Computed values

gas-phase reaction WF6 + Si(OH)(OSiH3)3 → W(OSi(OSiH3)3)F5 + HF, second reactant: a molecular model of a lone silanol; surface modeled: silica | ωB97M-V//ωB97X-D3(BJ) | Eckart tunnelling correction κ for the highest-energy TS at 100 °C: 1.1 | Eckart tunnelling correction κ for the highest-energy TS at 200 °C: 1.1 | Eckart tunnelling correction κ for the highest-energy TS at 300 °C: 1 | Eckart tunnelling correction κ for the highest-energy TS at 400 °C: 1